Simulation summary

Task: estimate the r2SCAN+U, with HSE06's ε∞ result for RbGdW2O8 [C2/c].
Answer: highest zone-centre phonon wavenumber with the longitudinal-optical (LO) correction 941 cm^-1